First-principles data

| Formula | Symmetry | System | Method | Remark | Result |
|---|---|---|---|---|---|
| ZnGeAsP | R3m | - | r²SCAN | - | rms displacement along one axis at 0 K (Zn) 0.048 Å; rms displacement along one axis at 0 K (Ge) 0.042 Å; rms displacement along one axis at 0 K (As) 0.041 Å; rms displacement along one axis at 0 K (P) 0.049 Å |
| Ca3Ga5 | Cmcm | holes | r2SCAN+SOC | The undoped crystal's own electrons and holes change the coefficient by 10 μV/K or more up to 10²¹ per cm³ at 300 K, up to 10²¹ at 600 K and up to 10²¹ at 900 K, and the second set's often at heavier doping and lower temperature too. Those values hang on the overlap, and on giving electrons and holes the same relaxation time. r2SCAN can close a real gap. HSE06 gives these bands no gap | Seebeck coefficient at 300 K (doping 1e+20 per cm³) 4 μV/K |
| CuLa4O7 | C2/m, monoclinic | - | r2SCAN shifted to the HSE06 gap | - | Abbe number 12 |
| AuCu3F8 | P-1, triclinic | 197Au Mössbauer parameters | r²SCAN | - | quadrupole splitting (Au) -1.21 mm/s; field gradient Vzz (Au) -10.7 ×10²¹ V/m²; field gradient's asymmetry (Au) 0.64 |
| O3TbV | P21/c, monoclinic | - | r2SCAN+U | 4f levels left out | energy above hull 0.0 meV/atom; density 7.58 g/cm³; net moment without 4f moments 0.00 μB per formula unit |
| Cu2P7 | C2/m, monoclinic | V(P), 8j site at (0.02, 0.25, 0.58) | DD-RSH-CAM | further charges may be stable | transition level above valence band (+1/0) 0.71 eV; transition level below conduction band (+1/0) 0.57 eV; transition level above valence band (0/-1) 1.24 eV; transition level below conduction band (0/-1) 0.03 eV |
| BaPtZn2 | R3m, rhombohedral | - | r²SCAN | - | field gradient Vzz (Pt) 30.3 ×10²¹ V/m²; field gradient's asymmetry (Pt) 0.00 |
| La4PtAg2In | R-3m | - | r²SCAN | - | field gradient Vzz (Pt) 20.1 ×10²¹ V/m²; field gradient's asymmetry (Pt) 0.00 |
| Cd5OS4 | I-4m2, tetragonal | V(Cd), 4e site (0, 0, 0.22) | r2SCAN with HSE06 band edges | further charges may be stable | transition level above valence band (-1/-2) 1.25 eV; transition level below conduction band (-1/-2) 0.50 eV |
| LaIr2Zn9 | I41/amd | 193Ir Mössbauer spectrum | r²SCAN | - | quadrupole splitting (Ir) 2.84 mm/s; field gradient Vzz (Ir) 17.4 ×10²¹ V/m²; field gradient's asymmetry (Ir) 0.59 |
| tetragonal O3SrZr | - | Nb(Zr) | r2SCAN with HSE06 band edges | The perfect crystal gains by a distortion that a defect or a carrier set off in another calculation, so it is probably unstable at 0 K, and these numbers are for the undistorted form | emission width at 300 K (hole capture at charge 0) 0.70 eV |
| Ir3O12Sr5 | P-62m, hexagonal | neutral V(Ir), Ir-rich growth conditions | r²SCAN | ends as Sr on Ir's site, 4.1 Å from a vacancy of Sr | formation energy 3.23 eV |
| Cs2GeSe4 | C2/m, monoclinic | - | r2SCAN+SOC | - | undoped conductivity over relaxation time (best conducting, 900 K) 9.6e-05 ×10¹⁸ per Ω m s; undoped conductivity over relaxation time (second, 900 K) 1.2e-05 ×10¹⁸ per Ω m s; undoped conductivity over relaxation time (third, 900 K) 6.3e-06 ×10¹⁸ per Ω m s |
| La2O7Zr2 | C2/m, monoclinic | Mn(Zr), defect formation energy minimized over growth conditions | r2SCAN with HSE06 band edges | - | formation energy with Fermi level at valence band top (charge +2) -2.03 eV; formation energy with Fermi level at valence band top (charge +1) -1.16 eV; formation energy with Fermi level at valence band top (charge 0) 1.51 eV |
| LiAuCm4O8 | Cmmm | - | r²SCAN | - | quadrupole coupling size (Au) 322 MHz; highest NQR line (Au) 161 MHz |
| IrSi2Sr | Cmcm, orthorhombic | - | r²SCAN | - | field gradient Vzz (Ir) 12.7 ×10²¹ V/m²; field gradient's asymmetry (Ir) 0.81 |
| Fe3NiY2 | R-3m, rhombohedral | - | r2SCAN+SOC | - | orbital moments (spins along c, Y) -0.006 μB; orbital moments (spins along c, Fe) 0.055 μB; orbital moments (spins along a, Y) -0.009 μB; orbital moments (spins along a, Fe) 0.054 μB |
| KHfS2F | P21/m | V on Hf's site | r2SCAN with HSE06 band edges | - | transition level below conduction band (-1/-2) 0.08 eV |
| AuGa3La2 | Pmm2, orthorhombic | 197Au Mössbauer parameters | r²SCAN | - | quadrupole splitting (Au) 4.52 mm/s; field gradient Vzz (Au) 42.0 ×10²¹ V/m²; field gradient's asymmetry (Au) 0.29 |
| CeDyZn2As2O2 | P4mm | - | r²SCAN | 4f levels left out | computed least direct gap 0.17 eV |
| Ag2O3 | Fdd2 | - | HSE06+SOC | - | undoped Seebeck coefficient (a, 900 K) -755 μV/K; undoped Seebeck coefficient (b, 900 K) -760 μV/K; undoped Seebeck coefficient (c, 900 K) -742 μV/K |
| Cu2AuF8 | P-1 | - | r2SCAN+rVV10 | - | sizes of spin moments (with spin-orbit coupling, Cu) 1.01 μB; net spin moment (with spin-orbit coupling) 2.99 μB per formula unit |
| Ni4Rh2Zn | C2/m, monoclinic | - | r2SCAN+SOC | - | orbital moments (spins along [1 0 −0.58], Rh) 0.049 μB; orbital moments (spins along b, Rh) 0.051 μB |
| CoPtSc2 | P4/mmm, tetragonal | - | r2SCAN+SOC | - | magnetic anisotropy constant -7.54 MJ/m³; magnetic anisotropy energy -3.2 meV per magnetic atom |